Computed values

Formula, System, Method, Remark, DOS within ~0.4 eV of EF [states/eV per atom]
4Ha-Se2Ta, "ruthenium replacing tantalum (site 1 of 3), site fraction 1/16", HSE12s, "doubtful: the cells may differ in a second way, such as a distortion that only some of them made, so their differences needn't come from the stated change", 0.391